First-principles data

| crystal | space group | system | method | remark | result |
|---|---|---|---|---|---|
| PbFCl-type gadolinium oxychloride | - | at 600 K | r2SCAN meta-GGA | - | 3rd-order/2nd-order force ratio in percent for thermal displacements with classical statistics 18; percent 4-phonon contribution to τ⁻¹ of heat-carrying phonons 16; percentage of κ_lat carried by phonon coherences 8 |
| Ba1 Ga1 O7 Y1 Zn3 | P63mc | holes | r2SCAN with spin–orbit coupling | - | thermoelectric power at room temperature and a carrier density of 1e+18 cm⁻³ 750 μV/K; thermoelectric power at room temperature and a carrier density of 1e+19 cm⁻³ 552 μV/K; thermoelectric power at room temperature and a carrier density of 1e+20 cm⁻³ 354 μV/K; thermoelectric power at room temperature and a carrier density of 1e+21 cm⁻³ 159 μV/K |
| rubidium hexafluorohafnate | P-3m1 | - | r2SCAN meta-GGA | - | mean force-constant self-term for Rb 34 N/m; mean force-constant self-term for Hf 511 N/m; mean force-constant self-term for F 112 N/m |
| Ag2 Ba1 Hf1 Se4 | I222 | - | r2SCAN meta-GGA | - | index of refraction for a-polarized light 2.663; n (E ∥ b) 2.625; refractive index for polarisation parallel to the c-axis 2.551 |
| calcium metasilicate-walstromite | - | - | r2SCAN meta-GGA | - | rms displacement of O along the a axis at 298 K 0.093 Å; b-axis RMS displacement of O at 298 K 0.092 Å; rms displacement of O along c at 298 K 0.087 Å |
| Bi1 In2 O8 Ta1 | Cmmm | - | r2SCAN meta-GGA | - | F_vib including zero-point energy at 50 K 62 meV/atom; F_vib including zero-point energy at 100 K 61 meV/atom; F_vib including zero-point energy at 200 K 50 meV/atom; F_vib including zero-point energy at 298 K 32 meV/atom; F_vib including zero-point energy at 600 K -61 meV/atom; F_vib including zero-point energy at 1000 K -239 meV/atom |
| Au1 I7 Pb2 | P-1 | - | HSE06 with spin–orbit coupling | - | intrinsic Seebeck coefficient at 600 K with DOS scattering -360 μV/K; intrinsic Seebeck coefficient at 900 K with DOS scattering -358 μV/K |
| strontium tetraphosphate | P-1 | - | r2SCAN meta-GGA | - | F_vib including zero-point energy at 50 K 89 meV/atom; F_vib including zero-point energy at 100 K 87 meV/atom; F_vib including zero-point energy at 200 K 77 meV/atom; F_vib including zero-point energy at 298 K 61 meV/atom; F_vib including zero-point energy at 600 K -20 meV/atom; F_vib including zero-point energy at 1000 K -179 meV/atom |
| antifluorite dimagnesium carbide | - | - | r2SCAN with spin–orbit coupling | The undoped crystal's own electrons and holes change the coefficient by 10 μV/K or more up to 10¹⁸ per cm³ at 900 K, and the second set's often at heavier doping and lower temperature too. Those values hang on the gap, and on giving electrons and holes the same relaxation time. r2SCAN usually makes a gap too narrow. HSE06 gives these bands a gap of 1.39 eV | number density of carriers of each sign without doping at 600 K 3.7e+15 cm⁻³; number density of carriers of each sign without doping at 900 K 2.4e+17 cm⁻³ |
| elpasolite cesium sodium lanthanum chloride | Fm-3m | - | r2SCAN+rVV10 | - | distance between the nearest sodium and chlorine atoms 2.69 Å; distance between the nearest lanthanum and chlorine atoms 2.76 Å; distance between the nearest cesium and chlorine atoms 3.85 Å |
| BN | P-6m2 | electrons | r2SCAN with spin–orbit coupling | - | thermoelectric power at 600 K and a carrier density of 1e+18 cm⁻³ -748 μV/K; thermoelectric power at 600 K and a carrier density of 1e+19 cm⁻³ -550 μV/K; thermoelectric power at 600 K and a carrier density of 1e+20 cm⁻³ -353 μV/K; thermoelectric power at 600 K and a carrier density of 1e+21 cm⁻³ -169 μV/K |
| vanadium oxytrifluoride | P21/c | - | r2SCAN meta-GGA | - | Fröhlich binding energy for holes 558 meV; Fröhlich binding energy for electrons 700 meV |